Computed values

crystal, space group, case, theory, remark, result
LaPt₀.₅Rh₀.₅, #63, random alloy, DFT-r2SCAN, -, energy of formation -1.03 eV per atom
CoSnBr6, C2/c, -, r2SCAN+U+rVV10, -, layer electron affinity 5.07 eV; layer net moment 3 μB per formula unit; layer thickness between outermost nuclei 3.04 Å; layer strain when freed 0.2 %; layer spacing in the crystal 6.21 Å; shortest contact between layers 3.83 Å
Zr₂Te(20-1) surface, #12, Te termination above Zr and Zr, r2SCAN+rVV10, -, surface energy 1.24 J/m²
GaSr₂BaO₄F, #140, nitrogen substituting for oxygen, DFT-HSE06, -, transition level above valence band (+3/+2) 0.61 eV; transition level below conduction band (+3/+2) 5.12 eV; transition level above valence band (+2/+1) 1.52 eV; transition level below conduction band (+2/+1) 4.21 eV; transition level above valence band (+1/0) 1.79 eV; transition level below conduction band (+1/0) 3.94 eV
Zn₃CdS₄, #215, indium substituting for cadmium, DFT-HSE06, further charges may be stable, transition level above valence band (+1/0) 2.91 eV; transition level below conduction band (+1/0) 0.03 eV
BeZn₂O₃, #44, vanadium substituting for zinc, DFT-HSE06, further charges may be stable, transition level above valence band (+3/+2) 0.58 eV; transition level below conduction band (+3/+2) 2.99 eV; transition level above valence band (+2/+1) 1.36 eV; transition level below conduction band (+2/+1) 2.21 eV
MnMoV₆(100) surface, #123, "V₃Mo termination above V₃Mn and, on the other side, V₃Mn termination above V₃Mo", DFT-r2SCAN, -, mean surface energy 2.49 J/m²; mean tensile surface stress averaged over directions 0.7 N/m
Al2GeO4F2, Pnma, "(010) surface, ending in F over AlO, from the bulk band edges", DFT-HSE06, -, electron affinity 4.43 eV
Ga₂Zr₅C₃, #166, "neutral vacancy on the gallium sublattice, under gallium-rich conditions", DFT-r2SCAN, -, defect formation energy 2.43 eV
scheelite-type VYO₄, #88, zirconium substituting for yttrium, r2SCAN with HSE06 band edges, further charges may be stable, zero phonon line (hole capture at charge 0) 3.37 eV; relaxation energy (hole capture at charge 0) 0.82 eV; mean phonon energy (hole capture at charge 0) 82 meV; lower bound on the Huang Rhys factor (hole capture at charge 0) 10.0; classical barrier to nonradiative capture (hole capture at charge 0) 1.99 eV; emission peak if radiative (hole capture at charge 0) 2.55 eV
Mn₅VTa₄(110) surface, #123, Mn5VTa4 termination above Mn5VTa4, DFT-r2SCAN, -, surface energy 2.67 J/m²
MnCuSr₂O₃S(001) surface, #129, O termination above Sr, DFT-r2SCAN, -, surface energy 0.80 J/m²